Task: estimate the PBEsol on HSE06 geometries result for the vacancy-Lu pair (V(O)–Lu(Hf)) in monoclinic hafnium oxide (P21/c) (charge 0, spin 1/2, on the O site with 3 Hf at a mean 2.08 Å, about C1 symmetry, nucleus: Hf with 6 O at 2.03 to 2.22 Å, with the most spin) (remark: hardly checked against measurements for such a metal; the orbital term is left out, and may be large; the isotropic part lacks core polarization).
Answer: isotropic hyperfine coupling constant of ¹⁷⁷Hf 175 MHz and axial part (A∥ − A_iso)/2 of the ¹⁷⁷Hf hyperfine tensor 13.9 MHz